Simulation summary

Calculations on a Ga atom (neighbours O at 1.84, 1.85 and 1.89 Å; H at 1.58 Å; nearest metal Zn at 3.01 Å; 1.58 Å from the defect) at an O vacancy holding one H (charge -1; as H on metal; the missing O was bonded to 2 In and 1 Ga; nearest metals Ga at 2.0 Å, In at 2.6 Å, In at 2.9 Å, Ga at 2.9 Å and Zn at 3.3 Å) in amorphous InGaZnO4 with a low mass density of 5.53 g cm⁻³ with DFT (r2SCAN) (remark: such values missed their lab check; a learned potential made the glass; metals trap two of the electrons, and in HSE06 such forms are almost never as stable as charge +1; the sign means little, as η is near 1) yield a C_Q(⁷¹Ga) of -17.1 MHz and an asymmetry η_Q of the quadrupole coupling tensor of 0.97.